DFT results

Calculations on tetragonal Ga₄V₂Hf [I4/mmm, No. 139] with PBEsol yield a volume of 14.9 Å³ per atom.

Calculations on the neutral point defect Vac(Br) (site 1 of 3) in tetragonal Mn₂Rb₃Br₇ [I4/mmm, No. 139] (24-atom supercell) with DD-r2SCANH (remark: not the ground state; doubtful: the moment doesn't fit the electron count, so bands are partly filled on this k-mesh) yield a calculated widest gap near the Fermi level of 3.375 eV, a calculated gap between filled and empty levels of 0.000 eV, a net spin moment of the cell of 19.75 μB and a largest spin moment on one atom of 4.598 μB.

With MACE-MPA-0 (machine-learned potential), we obtain for the point defect Mo(Nb) (14-fold site) in tetragonal VNb₃Ta₄ [P4/mmm, No. 123] (substitution level 1/12) a substitution energy of -0.34 eV.

With BEEF-vdW, we obtain for tetragonal YLa₄Mg₃ [P4/mmm, No. 123] a density of states within about 0.4 eV of the Fermi level of 1.293 states/eV per atom.

Calculations on rhombohedral Zn₂RhBa [R3m, No. 160] with PBEsol+DMFT yield a largest lasting moment of a d shell in the paramagnet of 0.038 μB, a largest instantaneous moment of a d shell of 0.936 μB and a mass enhancement of the quasiparticles of 1.035.

Calculations on HfTiS4 [C2/m] with PET-MAD-S 1.6+D3(BJ) (machine-learned potential) yield a bulk modulus of 42 GPa.

Calculations on the point defect Cd(In) (site 1 of 3) in trigonal Ga₃In₃As₂Sb₄ [P3m1, No. 156] (substitution level 1/9) with HSE06 (remark: doubtful: it includes the strain energy of another functional's geometry) yield a substitution energy of 0.55 eV.

Calculations on a sheet of ZnSr₂O₂I₂ with r2SCAN yield an ionization potential of 5.47 eV.

With LDA, we obtain for the neutral point defect Mnᵢ in trigonal MnTi₂Te₆ [P3̄m1, No. 164] (vs. pure elements, 36 atoms/cell) (remark: doubtful: it includes the strain energy of another functional's geometry) a formation energy of 0.15 eV.

Calculations on the point defect Pb(Al) in antiperovskite AlTi₃C (substitution level 1/8) with PBEsol yield a density of states within about 0.4 eV of the Fermi level of 0.701 states/eV per atom.

Calculations on tetragonal Ga₄ZnSr₂Ge₃ [P4̄m2, No. 115] with SOGGA11 yield a density of states within about 0.4 eV of the Fermi level of 0.271 states/eV per atom.

With rVV10, we obtain for a sheet of rhombohedral Nb₂CSe₂ [R3̄m, No. 166] (3-layer slab) (remark: doubtful) a cleavage energy of 0.54 J/m².

With EAM (force field), we obtain for tetragonal Al₂Pt₅Ni [I4/mmm, No. 139] a volume of 14.5 Å³ per atom.

With r2SCAN, we obtain for the neutral point defect Ptᵢ in orthorhombic Pt₄Zr₃Si₄ [Immm, No. 71] (33-atom supercell) a density of states within about 0.4 eV of the Fermi level of 0.366 states/eV per atom.

Calculations on the (100) face of tetragonal CaSrGe [P4/nmm, No. 129] (22.0 Å thick layer) with r2SCAN yield an ionization potential of 2.88 eV.

Calculations on the point defect Se(P) (site 3 of 4) in orthorhombic Ga₇InP₈ [Amm2, No. 38] (substitution level 1/16) with r2SCAN+D4 yield a calculated widest gap near the Fermi level of 1.430 eV and a calculated gap between filled and empty levels of 0.000 eV.